rutile-type TiO₂–SiO₂ superlattice with (100) interfaces, 2 and 1 cation planes in turn, stress-free, space group Pnnm by r²SCAN+rVV10 (remark: not checked against measurements) => VBM O fraction 0.99, Ti contribution to the conduction band minimum 0.88, O contribution to the conduction band minimum 0.09
rutile-structured TiO₂ with 2 aluminum substituted for titanium and 1 missing oxygen atom per 8 formula units, lowest arrangement found, (110) film clamped to the lattice of SnO2, space group P1 by r²SCAN+rVV10 (remark: not checked against measurements) => VBM O fraction 0.97, Ti contribution to the conduction band minimum 0.94, O contribution to the conduction band minimum 0.05
anatase TiO2 with 2 Sc for Ti and 2 interstitial Li in 8 formula units, lowest arrangement found, stress-free, space group P-1 by r²SCAN+rVV10 (remark: not checked against measurements; functionals give different space groups) => VBM O fraction 0.95, VBM Ti fraction 0.05, Ti contribution to the conduction band minimum 0.97
perovskite BaTiO3, (110) film at +2% biaxial strain, space group Cm by r²SCAN+rVV10 (remark: not checked against measurements) => VBM O fraction 0.99, Ti contribution to the conduction band minimum 0.88, O contribution to the conduction band minimum 0.10